{"compound": "TbB12", "space_group": "Fm-3m, #225", "method": "r²SCAN", "remark": "4f moments left out", "magnetic moment [μ_B/atom]": 0.0}
{"compound": "DyWN3", "space_group": "Pna2_1, #33", "method": "r²SCAN", "remark": "4f moments left out", "magnetic moment [μ_B/atom]": 0.0}
{"compound": "Ac2Si2O7", "space_group": "Pnma", "method": "r²SCAN", "magnetic moment [μ_B/atom]": 0.0}
{"compound": "Hf3H8", "space_group": "R-3m", "method": "r²SCAN", "magnetic moment [μ_B/atom]": 0.0}
{"compound": "K3Bi2InS6", "space_group": "C2/m, #12", "method": "r²SCAN+rVV10", "magnetic moment [μ_B/atom]": 0.0}
{"compound": "KMg2ScSe2S2", "space_group": "P-3m1, #164", "method": "r²SCAN", "magnetic moment [μ_B/atom]": 0.0}
{"compound": "Rb4NaSn8TeBr3Cl16", "space_group": "P1, #1", "method": "HSEsol", "magnetic moment [μ_B/atom]": 0.0}
{"compound": "W15Te6Se10S14", "space_group": "Cm, #8", "method": "HSE06+D3", "magnetic moment [μ_B/atom]": 0.0}